DFT results

| crystal | symmetry | system | theory | remark | result |
|---|---|---|---|---|---|
| Ag$_{6}$Cu | R$\bar{3}$, No. 148 | neutral Ne at an interstitial site ($\mathrm{Ne_{i}}$), 28-atom cell, Cu-rich | DFT (PBEsol) | - | formation energy 4.36 eV |
| NiSi$_{2}$P$_{3}$ (100) | Imm2, No. 44 | 7.0 Å film | DFT (LDA) | - | WF 5.49 eV |
| Hf$_{6}$Ir$_{5}$Rh | P$\bar{1}$, No. 2 | neutral antisite Ir on the Hf sublattice (IrHf) (site 1 of 3), 24-atom cell, from the pure elements | PET-OMat-S (machine-learned potential) | - | formation energy 2.94 eV |
| Cs$_{2}$SnCl$_{4}$Br$_{2}$ | I4/mmm, No. 139 | neutral Cu at an interstitial site ($\mathrm{Cu_{i}}$), 36-atom cell, from the pure elements | hybrid DFT (HSE06) | doubtful: it includes the strain energy of another functional's geometry | formation energy 1.41 eV |
| CaAu$_{6}$Zn$_{6}$ | P6/mmm, No. 191 | neutral N at an interstitial site ($\mathrm{N_{i}}$), 39-atom cell, from the pure elements | SG4 | doubtful: it includes the strain energy of another functional's geometry | formation energy 2.28 eV |
| VWMoGe$_{6}$ (100) | Fmm2, No. 42 | 9.3 Å film | DFT (r2SCAN) | - | WF 4.32 eV |
| Ta$_{2}$Nb$_{5}$ | C2/m, No. 12 | neutral antisite Nb on the Ta sublattice (NbTa), 28-atom cell, Nb-rich | mBEEF | doubtful: it includes the strain energy of another functional's geometry | formation energy 0.00 eV |
| Ga$_{3}$AlP$_{2}$As$_{2}$ | Fmm2, No. 42 | - | DFT (PBEsol) | - | incompressibility 78 GPa |
| La$_{3}$YSb$_{4}$ | Cmmm, No. 65 | neutral vacancy on the La sublattice (VLa) (site 1 of 2), 32-atom cell, from the pure elements | DFT (PBEsol) | - | formation energy 5.54 eV |
| Sc$_{5}$Si$_{2}$Bi | Fmmm, No. 69 | neutral vacancy on the Bi sublattice (VBi), 32-atom cell | DFT (PBEsol) | - | density of states within about 0.4 eV of the Fermi energy 1.264 states/eV per atom |
| ZrMo$_{4}$ | - | (100)-cut slab, about 7 Å thick ({210} on the underlying cubic axes), with W for the outermost Mo | vdW-DF2 | - | WF 4.02 eV |
| VP$_{2}$O$_{7}$ | C2/c, No. 15 | Nb substitutional on vanadium ($\mathrm{Nb_{V}}$), 1 in 4 | DFT (r2SCAN) | - | net spin magnetic moment per cell 4 Bohr magnetons; largest local magnetic moment (spin contribution) 0.805 Bohr magnetons |